DFT results

r2SCAN+rVV10 gives TiV2 (P-3m1) a largest atomic moment of 1.36 μB, a magnetisation of 0.00 T, a size of the spin polarisation at Fermi level of 0.00 % and a lead of parallel spins over the best other order of -75 meV per magnetic atom.

DFT (r2SCAN) predicts that Ba6SrYb2Al6O18 (Pnnm) has a bulk modulus of 102 GPa.